First-principles data

V₃Te [Pm3̄n] | r2SCAN+rVV10 | density 8.07 g/cm³ | energy above competing phases 96 meV/atom | cohesive energy 4.55 eV/atom | states at Fermi level 0.61 per eV per atom
EuAuGa [Pnma] | DFT (r2SCAN) | density 10.37 g/cm³ | energy above competing phases 21 meV/atom | cohesive energy 3.59 eV/atom | states at Fermi level 0.70 per eV per atom
Tl₂MoF₅ [C2/c] | r2SCAN+U | density 6.88 g/cm³ | energy above competing phases -43 meV/atom
V4Mo3Al [P4/mmm] | DFT (r2SCAN) | density 7.52 g/cm³ | energy above competing phases 42 meV/atom | cohesive energy 5.06 eV/atom | states at Fermi level 0.55 per eV per atom
Si3Te2S [P-3m1] | r2SCAN+rVV10 | density 4.77 g/cm³ | energy above competing phases 474 meV/atom | cohesive energy 3.52 eV/atom | states at Fermi level 0.10 per eV per atom
Sr₂Pd₃Si₅ [Ibam] | DFT (r2SCAN) | density 5.78 g/cm³ | energy above competing phases -7 meV/atom | cohesive energy 4.58 eV/atom | states at Fermi level 0.32 per eV per atom
MoNiP₈ [P3̄1c] | DFT (r2SCAN) | density 4.53 g/cm³ | energy above competing phases 17 meV/atom | cohesive energy 4.05 eV/atom | states at Fermi level 0.14 per eV per atom
BaCaNi3Ge2 [Pmma] | DFT (r2SCAN) | density 5.91 g/cm³ | energy above competing phases 44 meV/atom | cohesive energy 4.13 eV/atom | states at Fermi level 0.53 per eV per atom
Sc₂GeSe [I4₁/amd] | DFT (r2SCAN) | density 4.83 g/cm³ | energy above competing phases -5 meV/atom | cohesive energy 5.05 eV/atom | states at Fermi level 0.14 per eV per atom
lithium pertechnetate (LiTcO₄) [P2₁/c] | r2SCAN+rVV10 | density 3.50 g/cm³ | energy above competing phases -158 meV/atom | cohesive energy 5.08 eV/atom
AlGeTe₃ [P3̄1m] | r2SCAN+rVV10 | density 5.37 g/cm³ | energy above competing phases -2 meV/atom | cohesive energy 3.36 eV/atom
gallium arsenide (GaAs) | r2SCAN+rVV10 | density 5.34 g/cm³ | energy above competing phases -441 meV/atom | cohesive energy 3.49 eV/atom [experimental value: density 5.3 g/cm³ (298 K), cohesive energy 3.17 eV per atom (enthalpy of atomisation)]
AgMg₂InSe₄ [Cm] | r2SCAN+rVV10 | density 4.56 g/cm³ | energy above competing phases 36 meV/atom | cohesive energy 3.48 eV/atom
V₆GeP [Pm3̄] | DFT (r2SCAN) | density 6.68 g/cm³ | energy above competing phases 13 meV/atom | cohesive energy 4.96 eV/atom | states at Fermi level 0.95 per eV per atom
Co₃CdN [Pm3̄m] | DFT (r2SCAN) | density 9.02 g/cm³ | energy above competing phases 77 meV/atom | cohesive energy 3.93 eV/atom | states at Fermi level 0.55 per eV per atom
CaPb2Sb2 [R-3m] | r2SCAN+rVV10 | density 7.08 g/cm³ | energy above competing phases -43 meV/atom | cohesive energy 3.30 eV/atom | states at Fermi level 0.04 per eV per atom